First-principles data

Zr3SSeTe4 (P3m1) (+1% biaxial strain in the (0001) plane) was studied in HSE03+SOC, where its electronic density of states near the Fermi level (within about 0.2 eV) equals 0.128 states/eV per atom.

Within r2SCAN meta-GGA, MgCu4Tl (F-43m) is found to have an electronic density of states near the Fermi level (within about 0.2 eV) of 0.425 states/eV per atom.